Calculated properties

Within DFT (LDA), the (001) InNi6Si surface (space group No. 123) (spin polarization neglected) is found to have a surface energy of 1.97 J/m².
AgKPS3 (space group No. 12) was studied in r²SCAN+rVV10, where its bulk modulus equals 27 GPa.